First-principles data

Within rev-vdW-DF2//r²SCAN+rVV10, MgCp2 adsorbed on dried amorphous SiO2, with strained, exposed Si and 1.4 free OH per nm² (coverage 0.69 per nm², reacted: split into MgC5H5 (on O) and C5H5 (on Si), 5 Mg-C bonds opened) (remark: the same calculation in r2SCAN+rVV10 missed its lab check; one small patch, and a learned potential made the glass; the surface is metastable, as it has a lower form; other products may be lower) is found to have a reactive adsorption energy E_ads vs. gas-phase adsorbate (more negative = stronger binding) of -2.22 eV. Within ωB97M-V//r²SCAN+rVV10, C2H2 adsorbed on OH-terminated amorphous Al2O3 (7.2 OH nm⁻²) (coverage 0.90 per nm², reacted: C2H3O (with OH from the surface, on Al)) (remark: not checked against measurements; one small patch, and a learned potential made the glass; the surface is metastable, as it has a lower form; other products may be lower) is found to have a reactive adsorption energy E_ads vs. gas-phase adsorbate (more negative = stronger binding) of -0.67 eV. SiH2I2 adsorbed on bare Si(100), with buckled dimers (p(2×2)) (coverage 0.85 per nm², reacted: split into SiH2I (on Si) and I (on Si), 1 I-Si bond opened) was studied in RPBE-D3//r²SCAN+rVV10 (remark: the same calculation in r2SCAN+rVV10 missed its lab check; other products may be lower), where its reactive adsorption energy E_ads vs. gas-phase adsorbate (more negative = stronger binding) equals -2.68 eV. Within HSE06-D3//r²SCAN+rVV10, HBr on a-HfO2 with 6.7 F per nm² (coverage 0.84 per nm², reacted: split into Br (on Hf) and H (on O), 1 Br-H bond opened) (remark: not checked against measurements; one small patch, and a learned potential made the glass; the surface is metastable, as it has a lower form; other products may be lower) is found to have a reactive adsorption energy E_ads vs. gas-phase adsorbate (more negative = stronger binding) of -1.62 eV.